DFT results

r²SCAN+rVV10 gives Cl4 H2 Sn2 [P2_1/c] (remark: doubtful) an electron effective mass of 1.56 electron masses.

GFN1-xTB (tight binding) predicts that Mo1 Nb1 S1 Se5 W1 [Cm] (+3.6% isotropic strain within the (001) plane) has a calculated band gap of 0.0 eV.

r2SCAN meta-GGA gives Ge1 Zn8 [I4/mmm] a formation energy of 0.1 eV per atom.

GGA-PBEsol predicts that C1 V2 [P-3m1] has a bulk modulus of 238 GPa.